Computed values

When a surface Ta atom (bonded to 5 N, and to Ru of the adsorbate; level with the adsorbate-free surface's top heavy atom) beside intact adsorbed Ru(EtCp)2 on bare, distorted (100) surface of cubic TaN (coverage 0.65 per nm²) is calculated with r2SCAN ΔSCF on r2SCAN+rVV10 geometries (remark: its lab check passed, but had no case like this; the thin slab distorts; the surface is metastable, as it has a lower form; a lower magnetic state wasn't used; partly dissociated, with a bond stretched by over 18%; the slab is probably too thin, so it may be 0.4 eV off; its calibration, in a metal, may not carry over; a bond of the surface opens), the Ta 4f7/2 binding energy (referenced to the Fermi level, calibrated to one measured line) is 23.95 eV.